Simulation summary

orthorhombic Ir₃Cr (Cmcm, No. 63) by DFT-PBEsol => density 19.58 g/cm³, mean distance to the nearest neighbour 2.622 Å, lattice constant a 5.377 Å, lattice constant b 9.311 Å, lattice constant c 4.261 Å, mean distance from the Cr site to its 12 nearest neighbours 2.655 Å
orthorhombic Ag₃CuLaSi₂ (Amm2, No. 38), biaxially strained by +3% in the (001) plane by PET-OMat-S (machine-learned potential) => energy relative to the unstrained cell 9.166 meV/atom, mean in-plane stress, positive in tension 2.465 GPa
LuHgPb (P63/mmc) by DFT (LDA) => density of states within about 0.2 eV of the Fermi level 0.350 states/eV per atom
CaMg5InGa (C2/c) by DFT (r2SCAN) (remark: doubtful: the k-mesh, or the interpolation on it, may be too coarse) => density 3.043 g/cm³, mean distance to the nearest neighbour 2.919 Å, lattice constant a 9.652 Å, lattice constant b 11.30 Å, lattice constant c 7.518 Å, β of the conventional cell 112.9 °
C5H10CdN4O4S2 (P212121) by DSH => calculated smallest direct gap 6.958 eV
rhombohedral TiMnCl₆ (R-3, No. 148) by PBEsol+SOC => largest spin moment on one atom 4.370 μB, largest orbital moment on one atom, in size 0.002 μB
orthorhombic CuSnCd₂S₄ (Imm2, No. 44) by hybrid DFT (HSE06) => calculated band gap 0.00 eV
triclinic SnCsS₃ (P-1, No. 2) by DFT (LDA) (remark: doubtful: it includes the strain energy of another functional's geometry) => energy of formation -0.91 eV per atom
orthorhombic PbGeO₄ (Cmmm, No. 65) by SevenNet-0 (machine-learned potential) (remark: without LO-TO splitting) => top optical phonon 668 cm⁻¹
rhombohedral Al₆InP₇ (R3m, No. 160), +1% axial strain in the [11-20] direction by DFT-PBEsol => hole mass (harmonic mean over directions) 0.396 m_e, energy relative to the unstrained cell 0.743 meV/atom, uniaxial stress, positive in tension 1.140 GPa
trigonal NiSn₂F₆ (P-3, No. 147), FM spin arrangement by r2SCAN+rVV10 => energy of formation -2.30 eV per atom
cubic VTa₃C₄ (Pm-3m, No. 221), +1.6% axial strain in the [001] direction by PET-OMat-S (machine-learned potential) => volume 10.9 Å³ per atom
tetragonal V₅Zr₄ (I4/mmm, No. 139), nonmagnetic calculation by DFT (r2SCAN) => density of states within about 0.4 eV of the Fermi level 1.458 states/eV per atom
C15 Cr₂Nb (Fd-3m, No. 227), uniaxially strained by +2% along [110], zero transverse strain by TM => calculated band gap 0.00 eV
hexagonal BiAuCa (P6₃mc, No. 186), biaxially strained by +1.5% in the (0001) plane by hybrid DFT (HSE06) => calculated band gap 0.00 eV
AgNi3In (P-1) by PET-OMat-S (machine-learned potential) => volume 14.2 Å³ per atom
monoclinic Ti₂ZrPb₃O₉ (Cm, No. 8) by DFT-PBEsol => calculated band gap 2.09 eV
α-MoB2 (P6/mmm) by PET-OMat-S (machine-learned potential) => elastic constant C44 144.1 GPa, Poisson's ratio (Hill average) 0.267, longitudinal speed of sound in a polycrystal 8.115 km/s, transverse speed of sound in a polycrystal 4.577 km/s, elastic Debye temperature 734.2 K [experimental value: MoB2 (phase not stated): Debye temperature 534 K (calorimetric, low-temperature heat capacity)]
tetragonal Al₃Cu₈CoTi₄ (P4/mmm, No. 123), at a pressure of 12 GPa by DFT (r2SCAN) => calculated band gap 0.00 eV
orthorhombic BiGaAu₆ (Pmm2, No. 25) by MS0 => density of states within about 0.2 eV of the Fermi level 0.294 states/eV per atom
tetragonal Si₃Ge₇ (I-4m2, No. 119) by DFT-PBEsol => calculated smallest direct gap 0.255 eV
trigonal ZnCdPbSe₃ (P3m1, No. 156) by hybrid DFT (HSE06) => lattice constant a 4.243 Å, lattice constant c 11.54 Å, density 5.740 g/cm³, mean distance to the nearest neighbour 2.629 Å
Ca3RhCu (P21/m), -1.6% biaxial strain in the (100) plane by DFT-PBEsol (remark: doubtful) => density of states within about 0.2 eV of the Fermi level 0.375 states/eV per atom
CH7N7O4 (Pc), at 4 GPa by DD-r2SCANH => calculated band gap 4.86 eV
Ta2V (I4/mmm) by HSE12 => density of states within about 0.2 eV of the Fermi level 1.060 states/eV per atom, mean Fermi velocity 5.190 10⁵ m/s, shear modulus (Hill average) 28.93 GPa, Young's modulus (Hill average) 82.84 GPa, elastic constant C11 303.7 GPa, elastic constant C12 133.9 GPa
trigonal MoW₂S₄Te₂ (P3m1, No. 156) by rev-vdW-DF2 => energy of formation -0.65 eV per atom
orthorhombic CaKClBr₂ (Cmcm, No. 63) by DFT (r2SCAN) => lowest optical phonon at the zone centre (negative if imaginary) 41.19 cm⁻¹
orthorhombic Ru₃Co₂Sc₆ (Immm, No. 71) by DFT (r2SCAN) => elastic Debye temperature 349.8 K
cubic GaAu₂Mg (Fm-3m, No. 225) by hybrid DFT (HSE06) => energy of formation -0.39 eV per atom
triclinic TiCa₄N₄ (P-1, No. 2), -3% axial strain in the [001] direction by DFT-PBEsol => calculated smallest direct gap 1.753 eV
In3VO7 (R3m), +2% biaxial strain in the (0001) plane, other dimensions held by DFT (LDA) => calculated band gap 2.16 eV
tetragonal BiTi₂Zr₂Sb (I4mm, No. 107) by hybrid DFT (HSE06) => density of states within about 0.2 eV of the Fermi level 0.485 states/eV per atom, shear modulus (Hill average) 46.06 GPa, Young's modulus (Hill average) 122.5 GPa, elastic constant C11 165.8 GPa, elastic constant C12 102.3 GPa, elastic constant C13 92.02 GPa